Calculated properties

Compound; Space group; Case; Method; Remark; Result
intermetallic Sc2Ni2In; -; (100) film, about 7 Å thick (on the ordered crystal's own axes), with Cu for the outermost Ni; DFT-PBEsol; -; "⟨dNN⟩ 2.554 angstrom; vertical distance between the top and bottom atoms 5.649 angstrom; distance from a substituent to the closest unsubstituted atom of the slab 2.483 angstrom"
CaSc4Pd5; -; (110) film, about 9 Å thick (on the ordered crystal's own axes); DFT-PBEsol; -; near-Fermi-level density of states (DOS, window half-width ≈ 0.2 eV) 0.619 states/eV per atom
BaSeS; Cc; -; PET-OMAD-S+D3(BJ) (machine-learned potential); -; "VRH shear modulus G 8.33 GPa; aggregate Young's modulus Y (VRH) 23.19 GPa; largest normal-mode wavenumber at the simulation cell's Brillouin-zone center 284.4 cm^-1; mixing energy relative to BaS2 and BaSe2 in the C2/c structure 26.43 meV atom⁻¹; Poisson's ratio from the Hill-averaged bulk and shear moduli 0.391; polycrystalline longitudinal sound velocity 3.125 km/s"
lanthanum aluminum oxide (LaAl3O6); C2/c, monoclinic; substitutional Hf impurity at the La site, 1 in 4; DFT-r2SCAN; -; total spin magnetic moment of the cell 1 μ_B
scheelite-type CaMoO4; I41/a; K substituting for Ca, 1 in 4; DFT-PBEsol; -; "total spin magnetic moment of the cell 0.993 μ_B; max. atomic spin moment ms 0.087 μ_B"
cesium indium chloride (Cs2InCl5); I4mm, tetragonal; substitutional Tl impurity at the In site, 1 in 4; DFT (LDA); -; "calculated width of the largest electronic gap close to EF 2.576 eV; calculated HOMO-LUMO gap 2.576 eV"
FeB; Cmcm; Co substituting for Fe, 1 in 12; PET-OMat-S (machine-learned potential); -; substitution energy E_sub 0.15 eV
ordered In0.25Al0.75P0.5Sb0.5; Cm, monoclinic; -; DFT-PBEsol; -; formation energy from the elements -0.23 eV/atom
intermetallic ZrPdAl5; P4/mmm, tetragonal; substitutional Ni impurity at the Pd site, 1 in 4; DFT-r2SCAN; -; substitution energy E_sub 0.30 eV
intermetallic Ba6Sr2Pd; Fm-3m, cubic; neutral N at an interstitial site, 36-atom cell; DFT-HSE06; -; max. atomic spin moment ms 0.077 μ_B
KPF6; R-3; O substituting for F, 8.33% O; DFT-r2SCAN; -; "lattice parameter a 7.164 angstrom; lattice constant c 7.076 angstrom; mean dopant–nearest-neighbour distance 1.658 angstrom; relative variation of the volume per atom 1.025 %"
LaYAgZn; F-43m; (110) surface, 10.3 Å film; DFT (LDA); doubtful: it includes the strain energy of another functional's geometry; surface formation energy 1.02 J m-2
SrMgPdGe2; I-4m2; Cd substituting for Pd, 1 in 5; MACE-MPA-0 (machine-learned potential); -; substitution energy E_sub 0.81 eV
Ta2Ru2GaAl; Amm2; -; HISS; -; volume per atom 14.9 Å^3/atom
CsBiO2; C2/c; Pb substituting for Bi, 1 in 8; r²SCAN+rVV10; -; substitution energy E_sub 1.30 eV
U2AsN2 (11-20); P-3m1, trigonal; 3.8 Å film; optB86b-vdW+SOC; doubtful: the cells may be in different spin or electronic states, so their differences needn't come from the stated change; "near-Fermi-level density of states (DOS, window half-width ≈ 0.2 eV) 1.916 states/eV per atom; max. atomic spin moment ms 1.172 μ_B; maximum on-site orbital magnetic moment (absolute value) 1.907 μ_B"